DFT results

[r²SCAN] interstitial O near the interface of Si4O5N2 on Si(001), 1.4 Å into the Si from interface 1, bonded to 2 Si at charge 0 (remark: one site in one model; shallow levels aren't counted; the defect moves or rebonds away from this site): stable charge state throughout the Si band gap = 0.00 e
[HSE] interstitial O near the interface of HfO2/SiO2 on Si(110), 0.0 Å into the amorphous SiO2 from interface 1, the upper (110) face of Si against SiO2, bonded to 2 Si at charge +2, bonded to 2 Si at charge 0 (remark: one site in one model; shallow levels aren't counted): stable charge state throughout the Si band gap = 0.00 e
[HISS] B on Si's site with added H near the interface of SiO2 on Si(001), 0.6 Å into the Si from interface 1 (remark: one site in one model; shallow levels aren't counted): stable charge state throughout the Si band gap = 0.00 e
[TASK] interstitial O near the Si(001)/HfO₂ interface, 6.5 Å into the amorphous HfO2 from interface 1, the upper (001) face of Si against HfO2, bonded to 3 Hf + 1 O at charge 0, bonded to 3 Hf at charge -2 (remark: one site in one model; shallow levels aren't counted; includes a wider rearrangement of the stack; its depth differs with its charge): stable charge state throughout the Si band gap = -2 e